Relaxed structures from a DFT study of H2O adsorbed on Rh(211) precovered with 1.7 acac per nm²

They can include metastable forms and reference structures, such as a clean host or a free molecule. Learned potentials proposed many of the starting structures, and made any amorphous part.

A slab (C15H23O7Rh120), relaxed in rev-vdW-DF2 with the first 60 atoms held:
165
Lattice="13.4753 0 0 -2.6951 13.2031 0 0 0 25" pbc="T T F"
Rh 6.738 0 6
Rh -0.27 1.32 6
Rh 6.199 2.641 6
Rh -0.808 3.961 6
Rh 5.66 5.281 6
Rh -1.347 6.601 6
Rh 5.121 7.922 6
Rh -1.887 9.242 6
Rh 4.582 10.562 6
Rh -2.426 11.883 6
Rh 2.156 0.44 6.778
Rh 8.624 1.76 6.778
Rh 1.617 3.081 6.778
Rh 8.085 4.401 6.778
Rh 1.078 5.721 6.778
Rh 7.546 7.042 6.778
Rh 0.539 8.362 6.778
Rh 7.007 9.682 6.778
Rh 0 11.002 6.778
Rh 6.468 12.323 6.778
Rh 11.05 0.88 7.556
Rh 4.043 2.2 7.556
Rh 10.511 3.521 7.556
Rh 3.504 4.841 7.556
Rh 9.972 6.161 7.556
Rh 2.965 7.482 7.556
Rh 9.433 8.802 7.556
Rh 2.426 10.122 7.556
Rh 8.894 11.443 7.556
Rh 1.887 12.763 7.556
Rh 0 0 8.334
Rh 6.468 1.32 8.334
Rh -0.539 2.641 8.334
Rh 5.929 3.961 8.334
Rh -1.078 5.281 8.334
Rh 5.39 6.601 8.334
Rh -1.617 7.922 8.334
Rh 4.851 9.242 8.334
Rh -2.156 10.562 8.334
Rh 4.312 11.883 8.334
Rh 8.894 0.44 9.112
Rh 1.887 1.76 9.112
Rh 8.355 3.081 9.112
Rh 1.347 4.401 9.112
Rh 7.816 5.721 9.112
Rh 0.808 7.042 9.112
Rh 7.277 8.362 9.112
Rh 0.27 9.682 9.112
Rh 6.738 11.002 9.112
Rh -0.269 12.323 9.112
Rh 4.312 0.88 9.89
Rh 10.78 2.2 9.89
Rh 3.773 3.521 9.89
Rh 10.241 4.841 9.89
Rh 3.234 6.161 9.89
Rh 9.702 7.482 9.89
Rh 2.695 8.802 9.89
Rh 9.163 10.122 9.89
Rh 2.156 11.443 9.89
Rh 8.624 12.763 9.89
Rh 6.18 2.639 10.644
Rh 12.109 6.604 10.647
Rh 5.096 7.918 10.649
Rh 4.558 10.556 10.646
Rh 4.023 13.198 10.648
Rh 13.182 1.312 10.652
Rh 12.637 3.956 10.651
Rh 5.639 5.278 10.654
Rh 11.569 9.243 10.657
Rh 11.023 11.877 10.66
Rh 2.133 0.434 11.39
Rh 8.603 1.76 11.397
Rh 1.584 3.075 11.398
Rh 8.07 4.395 11.387
Rh 1.049 5.713 11.398
Rh 7.52 7.038 11.396
Rh 0.524 8.363 11.394
Rh 6.978 9.68 11.405
Rh -0.026 11.004 11.401
Rh 6.447 12.311 11.399
Rh 11.054 0.875 12.192
Rh 4.045 2.209 12.181
Rh 10.52 3.529 12.236
Rh 3.506 4.835 12.211
Rh 9.981 6.166 12.185
Rh 2.971 7.456 12.215
Rh 9.439 8.812 12.212
Rh 2.423 10.136 12.203
Rh 8.897 11.429 12.247
Rh 1.891 12.783 12.221
Rh 6.481 1.332 13.011
Rh -0.532 2.642 13.02
Rh 5.945 3.954 13.012
Rh -1.079 5.295 13.014
Rh 5.398 6.595 13.026
Rh -1.594 7.937 13.015
Rh 4.838 9.239 13.025
Rh -2.139 10.571 13.039
Rh 4.323 11.886 13.008
Rh -2.684 13.201 13.026
Rh 8.863 0.451 13.671
Rh 1.849 1.741 13.679
Rh 8.376 3.097 13.699
Rh 1.295 4.406 13.68
Rh 7.782 5.699 13.676
Rh 0.805 7.045 13.693
Rh 7.217 8.356 13.682
Rh 0.278 9.698 13.701
Rh 6.703 10.975 13.709
Rh -0.259 12.329 13.704
Rh 9.63 7.445 14.438
Rh 2.644 8.792 14.421
Rh 4.266 0.898 14.459
Rh 10.76 2.178 14.468
Rh 3.707 3.476 14.453
Rh 10.211 4.861 14.49
Rh 3.204 6.156 14.484
Rh 9.128 10.088 14.475
Rh 2.189 11.431 14.478
Rh 8.534 12.756 14.481
H 6.662 3.417 16.051
H -0.924 7.525 16.08
H 0.22 0.746 16.345
H 7.626 1.118 16.349
O 4.782 1.521 16.329
O 10.756 5.573 16.297
O 11.257 1.79 16.382
C 4.614 2.853 16.379
C 10.527 6.884 16.366
O 5.713 11.767 16.435
O 3.036 11.932 16.411
H 4.05 11.871 16.407
C 11.566 0.508 16.521
O 3.493 5.747 16.527
C 9.138 7.293 16.532
C 7.885 12.657 16.535
C 3.254 3.33 16.556
O 9.257 9.708 16.553
C 6.423 12.79 16.612
H 2.82 12.87 16.617
C 5.834 3.655 16.738
C 2.77 4.685 16.68
H 5.628 4.732 16.703
H 8.442 6.471 16.724
C 8.595 8.612 16.725
H 11.468 8.801 16.73
H 2.512 2.551 16.758
H 0.676 4.069 16.763
H 0.959 5.84 16.834
C 11.706 7.731 16.756
H 8.242 11.669 16.849
H 6.691 9.619 16.868
C 12.971 0.23 16.995
C 8.442 0.865 17.045
H 6.584 7.827 16.997
H 10.501 12.358 17.005
H 9.13 1.711 17.128
C 1.342 4.859 17.14
C 7.185 8.714 17.245
H 6.147 3.378 17.761
H -1.464 7.449 17.78
H 13.082 0.632 18.018
H 7.98 0.663 18.027
H 1.331 4.81 18.243
H 7.238 8.79 18.346

A slab (C15H23O7Rh120), relaxed in rev-vdW-DF2 with the first 60 atoms held:
165
Lattice="13.4753 0 0 -2.6951 13.2031 0 0 0 25" pbc="T T F"
Rh 6.738 0 6
Rh -0.27 1.32 6
Rh 6.199 2.641 6
Rh -0.808 3.961 6
Rh 5.66 5.281 6
Rh -1.347 6.601 6
Rh 5.121 7.922 6
Rh -1.887 9.242 6
Rh 4.582 10.562 6
Rh -2.426 11.883 6
Rh 2.156 0.44 6.778
Rh 8.624 1.76 6.778
Rh 1.617 3.081 6.778
Rh 8.085 4.401 6.778
Rh 1.078 5.721 6.778
Rh 7.546 7.042 6.778
Rh 0.539 8.362 6.778
Rh 7.007 9.682 6.778
Rh 0 11.002 6.778
Rh 6.468 12.323 6.778
Rh 11.05 0.88 7.556
Rh 4.043 2.2 7.556
Rh 10.511 3.521 7.556
Rh 3.504 4.841 7.556
Rh 9.972 6.161 7.556
Rh 2.965 7.482 7.556
Rh 9.433 8.802 7.556
Rh 2.426 10.122 7.556
Rh 8.894 11.443 7.556
Rh 1.887 12.763 7.556
Rh 0 0 8.334
Rh 6.468 1.32 8.334
Rh -0.539 2.641 8.334
Rh 5.929 3.961 8.334
Rh -1.078 5.281 8.334
Rh 5.39 6.601 8.334
Rh -1.617 7.922 8.334
Rh 4.851 9.242 8.334
Rh -2.156 10.562 8.334
Rh 4.312 11.883 8.334
Rh 8.894 0.44 9.112
Rh 1.887 1.76 9.112
Rh 8.355 3.081 9.112
Rh 1.347 4.401 9.112
Rh 7.816 5.721 9.112
Rh 0.808 7.042 9.112
Rh 7.277 8.362 9.112
Rh 0.27 9.682 9.112
Rh 6.738 11.002 9.112
Rh -0.269 12.323 9.112
Rh 4.312 0.88 9.89
Rh 10.78 2.2 9.89
Rh 3.773 3.521 9.89
Rh 10.241 4.841 9.89
Rh 3.234 6.161 9.89
Rh 9.702 7.482 9.89
Rh 2.695 8.802 9.89
Rh 9.163 10.122 9.89
Rh 2.156 11.443 9.89
Rh 8.624 12.763 9.89
Rh 12.653 3.957 10.646
Rh 12.108 6.598 10.647
Rh 4.57 10.556 10.646
Rh 4.027 13.2 10.642
Rh 13.178 1.317 10.655
Rh 6.174 2.64 10.653
Rh 5.633 5.277 10.652
Rh 5.098 7.916 10.657
Rh 11.562 9.241 10.656
Rh 11.028 11.877 10.654
Rh 2.121 0.435 11.402
Rh 8.608 1.755 11.39
Rh 1.59 3.068 11.408
Rh 8.059 4.399 11.393
Rh 1.068 5.721 11.395
Rh 7.518 7.041 11.396
Rh 0.51 8.358 11.395
Rh 6.979 9.683 11.43
Rh -0.023 11 11.392
Rh 6.457 12.312 11.412
Rh 11.054 0.893 12.238
Rh 4.045 2.175 12.239
Rh 10.517 3.529 12.182
Rh 3.505 4.819 12.214
Rh 9.968 6.167 12.209
Rh 2.967 7.508 12.218
Rh 9.435 8.792 12.242
Rh 2.429 10.127 12.175
Rh 8.891 11.436 12.202
Rh 1.877 12.771 12.191
Rh 13.473 0.004 13.025
Rh 6.487 1.319 13.001
Rh 12.923 2.649 13.036
Rh 5.938 3.96 13.038
Rh -1.041 5.293 12.995
Rh 5.384 6.593 13.038
Rh -1.612 7.923 13.011
Rh 4.839 9.241 13.025
Rh -2.142 10.567 13.034
Rh 4.33 11.895 12.984
Rh 8.889 0.46 13.679
Rh 1.863 1.754 13.704
Rh 8.331 3.083 13.669
Rh 1.335 4.402 13.696
Rh 7.783 5.716 13.687
Rh 0.817 7.055 13.696
Rh 7.25 8.321 13.686
Rh 0.245 9.675 13.681
Rh -0.3 12.323 13.687
Rh 6.711 11.015 13.759
Rh 10.258 4.836 14.439
Rh 3.184 6.145 14.421
Rh 2.142 11.432 14.414
Rh 4.332 0.834 14.474
Rh 10.72 2.22 14.503
Rh 3.725 3.535 14.466
Rh 9.685 7.448 14.483
Rh 2.65 8.807 14.525
Rh 9.096 10.102 14.489
Rh 8.623 12.763 14.453
O 6.186 10.778 15.818
H 7.521 0.575 16.179
H -0.396 6.704 16.247
H -1.338 8.226 16.276
H 4.037 11.587 16.264
C 2.975 11.855 16.316
C 5.416 0.087 16.423
H 6.447 1.986 16.369
O 10.34 2.746 16.425
H 12.054 4.619 16.435
C 11.034 5.017 16.417
O 2.592 9.505 16.438
O 8.684 12.389 16.42
C 9.981 4.025 16.5
C 10.931 6.457 16.502
C 6.892 10.004 16.524
C 8.347 9.975 16.508
C 2.068 10.736 16.497
C 9.18 11.17 16.511
H -2.219 11.709 16.493
O 4.219 0.614 16.593
O 3.801 3.249 16.648
H 7.859 3.726 16.556
O 9.815 7.12 16.567
C 6.622 0.952 16.693
C -1.258 7.217 16.702
H 0.03 10.118 16.711
H 4.009 2.27 16.782
H 4.543 3.755 17.022
H 8.789 9.113 17.017
C 8.627 4.295 17.101
H 8.383 5.364 17.078
H 10.943 10.043 17.086
C 10.574 11.076 17.079
H 0.31 11.857 17.075
H 6.483 8.02 17.17
C 0.723 10.845 17.159
H 5.093 9.147 17.33
C 6.18 9.047 17.438
H 6.829 0.944 17.78
H -1.07 7.306 17.788
H 8.637 3.942 18.148
H 10.561 11.462 18.114
H 0.837 10.59 18.228
H 6.487 9.208 18.483

A slab (C15H23O7Rh120), relaxed in rev-vdW-DF2 with the first 60 atoms held:
165
Lattice="13.4753 0 0 -2.6951 13.2031 0 0 0 25" pbc="T T F"
Rh 6.738 0 6
Rh -0.27 1.32 6
Rh 6.199 2.641 6
Rh -0.808 3.961 6
Rh 5.66 5.281 6
Rh -1.347 6.601 6
Rh 5.121 7.922 6
Rh -1.887 9.242 6
Rh 4.582 10.562 6
Rh -2.426 11.883 6
Rh 2.156 0.44 6.778
Rh 8.624 1.76 6.778
Rh 1.617 3.081 6.778
Rh 8.085 4.401 6.778
Rh 1.078 5.721 6.778
Rh 7.546 7.042 6.778
Rh 0.539 8.362 6.778
Rh 7.007 9.682 6.778
Rh 0 11.002 6.778
Rh 6.468 12.323 6.778
Rh 11.05 0.88 7.556
Rh 4.043 2.2 7.556
Rh 10.511 3.521 7.556
Rh 3.504 4.841 7.556
Rh 9.972 6.161 7.556
Rh 2.965 7.482 7.556
Rh 9.433 8.802 7.556
Rh 2.426 10.122 7.556
Rh 8.894 11.443 7.556
Rh 1.887 12.763 7.556
Rh 0 0 8.334
Rh 6.468 1.32 8.334
Rh -0.539 2.641 8.334
Rh 5.929 3.961 8.334
Rh -1.078 5.281 8.334
Rh 5.39 6.601 8.334
Rh -1.617 7.922 8.334
Rh 4.851 9.242 8.334
Rh -2.156 10.562 8.334
Rh 4.312 11.883 8.334
Rh 8.894 0.44 9.112
Rh 1.887 1.76 9.112
Rh 8.355 3.081 9.112
Rh 1.347 4.401 9.112
Rh 7.816 5.721 9.112
Rh 0.808 7.042 9.112
Rh 7.277 8.362 9.112
Rh 0.27 9.682 9.112
Rh 6.738 11.002 9.112
Rh -0.269 12.323 9.112
Rh 4.312 0.88 9.89
Rh 10.78 2.2 9.89
Rh 3.773 3.521 9.89
Rh 10.241 4.841 9.89
Rh 3.234 6.161 9.89
Rh 9.702 7.482 9.89
Rh 2.695 8.802 9.89
Rh 9.163 10.122 9.89
Rh 2.156 11.443 9.89
Rh 8.624 12.763 9.89
Rh 12.653 3.957 10.646
Rh 12.108 6.598 10.647
Rh 4.57 10.556 10.646
Rh 4.027 13.199 10.642
Rh 13.178 1.317 10.655
Rh 6.174 2.64 10.653
Rh 5.633 5.277 10.652
Rh 5.098 7.916 10.657
Rh 11.562 9.241 10.656
Rh 11.028 11.877 10.654
Rh 2.121 0.435 11.402
Rh 8.608 1.754 11.39
Rh 1.59 3.068 11.408
Rh 8.059 4.399 11.393
Rh 1.068 5.721 11.395
Rh 7.518 7.041 11.396
Rh 0.51 8.358 11.395
Rh 6.98 9.683 11.43
Rh -0.023 11 11.392
Rh 6.457 12.312 11.412
Rh 11.054 0.893 12.238
Rh 4.045 2.175 12.24
Rh 10.518 3.529 12.182
Rh 3.505 4.819 12.214
Rh 9.969 6.167 12.209
Rh 2.967 7.508 12.218
Rh 9.435 8.792 12.242
Rh 2.429 10.127 12.175
Rh 8.891 11.436 12.202
Rh 1.877 12.771 12.191
Rh 13.473 0.004 13.025
Rh 6.487 1.319 13
Rh 12.923 2.649 13.036
Rh 5.938 3.96 13.038
Rh -1.041 5.293 12.995
Rh 5.384 6.593 13.038
Rh -1.612 7.923 13.011
Rh 4.84 9.241 13.025
Rh -2.142 10.567 13.034
Rh 4.33 11.895 12.984
Rh 8.89 0.46 13.679
Rh 1.863 1.754 13.704
Rh 8.331 3.083 13.669
Rh 1.335 4.402 13.696
Rh 7.783 5.716 13.687
Rh 0.817 7.055 13.696
Rh 7.25 8.321 13.687
Rh 0.245 9.675 13.682
Rh -0.299 12.323 13.687
Rh 6.712 11.014 13.76
Rh 10.259 4.836 14.439
Rh 3.184 6.145 14.421
Rh 2.142 11.432 14.414
Rh 4.333 0.834 14.474
Rh 10.721 2.22 14.503
Rh 3.725 3.535 14.466
Rh 9.685 7.448 14.483
Rh 2.65 8.807 14.525
Rh 9.097 10.102 14.489
Rh 8.623 12.763 14.453
O 6.19 10.78 15.82
H 7.523 0.58 16.176
H -0.391 6.692 16.249
H -1.329 8.217 16.276
H 4.041 11.591 16.26
C 2.978 11.857 16.313
C 5.418 0.089 16.422
H 6.447 1.99 16.37
O 10.332 2.743 16.424
H 12.052 4.61 16.438
C 11.034 5.012 16.419
O 2.599 9.506 16.438
O 8.693 12.39 16.42
C 9.977 4.023 16.5
C 10.935 6.452 16.503
C 6.896 10.011 16.53
C 8.351 9.976 16.509
C 2.074 10.738 16.497
C 9.187 11.17 16.509
H -2.211 11.704 16.485
O 4.222 0.614 16.593
O 3.801 3.249 16.648
H 7.854 3.732 16.553
O 9.822 7.119 16.566
C 6.624 0.954 16.692
C -1.251 7.208 16.703
H 0.037 10.116 16.716
H 4.01 2.27 16.783
H 4.543 3.757 17.022
H 8.792 9.114 17.018
C 8.624 4.298 17.099
H 8.384 5.368 17.077
H 10.95 10.039 17.079
C 10.583 11.073 17.074
H 0.315 11.856 17.078
H 6.514 8.04 17.239
C 0.73 10.845 17.162
H 5.098 9.146 17.329
C 6.185 9.07 17.461
H 6.832 0.945 17.778
H -1.063 7.296 17.789
H 8.631 3.944 18.146
H 10.574 11.459 18.108
H 0.846 10.592 18.231
H 6.465 9.277 18.506
